{"formula": "polar dissociation of gaseous TiCl3(OSiH3) under electron impact (negative ion: TiCl3⁻, positive ion: rearranged SiH3O⁺)", "xc": "PBE0-D3(BJ)//ωB97X-D3(BJ)", "remark": "not checked against measurements", "minimum energy thermochemically required for the reaction at 0 K [eV]": 8.82}
{"formula": "amorphous indium gallium zinc oxide with an atomic ratio of In:Ga:Zn = 1:1:4", "case": "O atom (bonded to 1 In and 3 Zn at 1.96 to 2.11 Å) (the higher in coupling of 2 such), defect-free, quenched sample 4", "xc": "r2SCAN with semicore states", "remark": "such values missed their lab check; a learned potential made the glass", "¹⁷O C_Q [MHz]": 2.02}
{"formula": "Cu2LiP2Y", "sg": "P-3m1", "case": "r2SCAN structure", "xc": "PBEsol + Boltzmann transport with a constant mean free path", "remark": "the same calculation in r2SCAN missed its lab check", "ordinary Hall effect (OHE) coefficient in a weak a-axis magnetic field at 295 K (negative for electrons) [×10⁻¹⁰ m³/C]": -19.5, "low-field ordinary RH (295 K, H ∥ c) [×10⁻¹⁰ m³/C]": 12.8, "orientationally averaged weak-field ordinary Hall coefficient at 295 K [×10⁻¹⁰ m³/C]": -8.75}
{"formula": "In-Zn-O in the amorphous phase (In:Zn at. ratio 1:2)", "case": "H atom (neighbours Zn at 1.85 Å (which has 3 O), In at 1.89 Å (4 O), In at 2.21 Å (5 O); nearest O at 2.70 and 2.74 Å) at an O vacancy holding two H (charge +2; as one H on metal and a hydroxyl; the missing O was bonded to 2 In and 2 Zn; nearest metals Zn at 1.9 Å, In at 2.0 Å, In at 2.3 Å, Zn at 3.0 Å and Zn at 3.5 Å)", "xc": "HSE06 on r2SCAN geometries", "remark": "such values missed their lab check, which had only other elements; a learned potential made the glass", "²H C_Q [MHz]": 0.040, "quadrupole asymmetry parameter η": 0.76}
{"formula": "bare W(110)", "case": "(cyclopentadienyl)tris(dimethylamido)hafnium adsorbed on a full inhibitor layer of hexafluoroacetylacetone (enol) (bound by Hhfac → C5HO2F6* + ½ H2; 2.0 per nm²), less one molecule per cell,, 1.48 nm² cell", "xc": "rev-vdW-DF2//r2SCAN+rVV10", "remark": "not checked against measurements", "energy change on adsorption of the intact molecule (negative if bound) [eV]": -2.33}
{"formula": "boron-doped amorphous silica (4 B per 15 Si, Si30B8O72 supercell)", "case": "reaction Si-O + HF → Si-F + H-O of one molecule with one Si-O bond, at one 1.63 Å bond picked for a low product, with the attacked Si bonded to 4 O, and the leaving O to 1 B and 1 Si at an angle of 137° to the bond", "xc": "rev-vdW-DF2 on r2SCAN+rVV10 geometries", "remark": "the same calculation in r2SCAN+rVV10 missed its lab check on reaction energies; the glass is a bond-switching model", "ΔE_rxn (vs. free molecule + empty glass, negative = favourable) [eV]": -0.80}
{"formula": "the gas-phase dissociative ionization e⁻ + Hf(OMe)3(SMe) → Hf(OMe)3⁺ + SMe + 2 e⁻", "xc": "PBE0-D3(BJ)//ωB97X-D3(BJ)", "remark": "not checked against measurements", "minimum energy thermochemically required for the reaction at 0 K [eV]": 9.75}
{"formula": "the reaction Mo(N(CH3)2)2* + H* → Mo(N(CH3)2)* + HN(CH3)2* on Si-terminated tetragonal MoSi2(112)", "xc": "rev-vdW-DF2", "remark": "this method puts whole depositions too far uphill", "ΔE of reaction with adsorbates at infinite separation [eV]": 0.64}
{"formula": "bare Cu(111)", "case": "C atom (bonded to 3 H and I) of intact adsorbed CH3I, coverage 1.14 per nm²", "xc": "r2SCAN ΔSCF on r2SCAN+rVV10 geometries", "remark": "its lab check passed, but had no case like this", "EB(C 1s) (EF = 0, calibrated to one experimental line) [eV]": 284.27}
{"formula": "α-cristobalite SiO2(101) with 4.9 single silanols per nm²", "case": "band of the O-H stretch of hydrogen-bonded OH bonded to Si (one mode per cell) at the reacting site after the step O-HfCl3* + NH3 → O-HfCl2(NH2)* + HCl (earlier: HfCl4 binds at O-H and loses Cl as HCl), 1.6 nm² cell", "xc": "r2SCAN+rVV10", "remark": "not checked against measurements; the product may have lower forms", "IR intensity per cell with the field normal to the surface [km/mol]": 310}
{"formula": "4H-SiC", "sg": "P63mc", "case": "Sn on C's site, 4H polytype, hexagonal (h) C site, charge +2, no free-carrier scattering, 1e20 defects/cm³", "xc": "r2SCAN + T-matrix and Boltzmann transport", "remark": "this method missed its lab check on dopants that give free carriers; the defect's scattering is probably a little low; rough, as its electronic state depends on the k-points", "average defect scattering rate of 2 THz phonons from the force-constant difference alone [ns⁻¹]": 2.3, "average defect scattering rate of 3 THz phonons from the force-constant difference alone [ns⁻¹]": 15, "average defect scattering rate of 4 THz phonons from the force-constant difference alone [ns⁻¹]": 70, "average defect scattering rate of 6 THz phonons from the force-constant difference alone [ns⁻¹]": 310, "average defect scattering rate of 8 THz phonons from the force-constant difference alone [ns⁻¹]": 230, "average defect scattering rate of 12 THz phonons from the force-constant difference alone [ns⁻¹]": 140}
{"formula": "BaSi2Zn2", "sg": "I4/mmm", "case": "r2SCAN structure", "xc": "HSE06", "Sharvin conductance per unit area through the (001) plane [×10¹⁵ S/m²]": 0.198, "Sharvin conductance per unit area through the (100) plane [×10¹⁵ S/m²]": 0.264, "Sharvin conductance per unit area through the (110) plane [×10¹⁵ S/m²]": 0.250, "Sharvin conductance per unit area through the (101) plane [×10¹⁵ S/m²]": 0.258, "Sharvin conductance per unit area through the (111) plane [×10¹⁵ S/m²]": 0.249}
{"formula": "gaseous HiPr-fmd", "case": "name: N,N'-diisopropylformamidine", "xc": "r2SCAN-D4//ωB97X-D3(BJ)", "remark": "this method's mean absolute error is over its lab check's limit", "vertical ionization energy [eV]": 7.90}
{"formula": "Si₂Ge-back-bonded Ge dangling bond near the interface of SiO2 with strain-free Si0.75Ge0.25(001)", "case": "0.9 Å into the Si0.75Ge0.25 from interface 1", "xc": "HSE06", "remark": "one site in one model; one charge is only metastable; this method failed its lab check on Si and SiC", "vertical transition level relative to the valence band maximum of Si0.75Ge0.25, q = +1 → 0 [eV]": 0.13, "Franck-Condon relaxation energy in charge state 0 after the vertical transition from +1 [eV]": 0.40, "mass-weighted distortion ΔQ (+1/0) [amu^½ Å]": 3.5}
{"formula": "Sn in place of one Ni atom 3.8 Å below the Si-terminated NiSi2(111) surface", "xc": "rev-vdW-DF2", "remark": "this method missed its lab check on pure metals; metastable, as a structure with a displaced host atom lies over 1 eV lower", "substitution energy (Sn taken from solid α-Sn, Ni returned to ferromagnetic solid Ni) [eV]": 4.90}
{"formula": "amorphous In-Ga-Zn oxide (In:Ga:Zn = 1:3:6)", "case": "O atom (bonded to 1 Ga and 2 Zn; 2.64 Å from the defect) at interstitial H (charge -1; as H on metal; nearest metals Ga at 1.6 Å, Zn at 1.9 Å, Zn at 2.6 Å, Ga at 2.7 Å and Ga at 3.1 Å)", "xc": "r2SCAN", "remark": "not checked against measurements; a learned potential made the glass; usually not the lowest form at this charge; without the cell's charged background, about 0.2 eV higher per unit of positive charge; with the core hole its sign may differ", "initial-state ΔBE(O 1s) vs. the O mean in the defect-free film [eV]": -0.21, "O 1s binding energy shift without final-state effects, relative to the same atom in the absence of the defect [eV]": -0.12}